Calculated properties

Q: What does transition-state theory on r2SCAN+rVV10 give for the reaction HfCl4 → HfCl3* + Cl* at a full inhibitor layer of acetylacetone (enol) (bound by Hacac → C5H7O2* + ½ H2; 2.7 per nm²), less one molecule per cell, on bare (110) face of tungsten (1.48 nm² cell, gas at 10 Pa) (remark: not checked against measurements; the product can fall back, so it assumes a further step that takes 1 s; with estimated vibrations)?
A: The base-10 logarithm of the per-site net rate in s⁻¹ at 150 °C, assuming no competing reactions is -0.5, the base-10 logarithm of the per-site net rate in s⁻¹ at 250 °C, assuming no competing reactions is -0.3 and the base-10 logarithm of the per-site net rate in s⁻¹ at 350 °C, assuming no competing reactions is -0.2.

Task: estimate the transition-state theory on rev-vdW-DF2//r2SCAN+rVV10 result for the reaction Mo(CO)6 → Mo(CO)5* + CO at a full inhibitor layer of 1,2,4-triazole (bound by triazole + OH* → C2H2N3* + H2O; 2.7 per nm²), less one molecule per cell, on amorphous Al2O3 with 7.2×10¹⁴ OH/cm² (1.11 nm² cell, gas at 10 Pa) (remark: not checked against measurements; one patch of a glass that a learned potential made; the slab has a lower form; with estimated vibrations).
Answer: base-10 logarithm of the per-site net rate in s⁻¹ at 150 °C, assuming no competing reactions -10.1, base-10 logarithm of the per-site net rate in s⁻¹ at 250 °C, assuming no competing reactions -8.2 and base-10 logarithm of the per-site net rate in s⁻¹ at 350 °C, assuming no competing reactions -6.9